{"formula": "Ru(acac)2(CO)₂(ads) → Ru(CH₃C(O)CHC(CH₂)O)(acac)(CO)₂(ads) + H(ads) on Zn-precovered Ru(0001) (15.7 Zn/nm²)", "case": "1.59 nm² cell, acac: acetylacetonate", "xc": "optB88-vdW//rev-vdW-DF2", "remark": "the same calculation in rev-vdW-DF2 missed its lab check on clean surfaces' barriers; it binds differently on the clean surface", "ΔETS relative to the clean surface (gas-phase reference for both) [eV]": 3.60}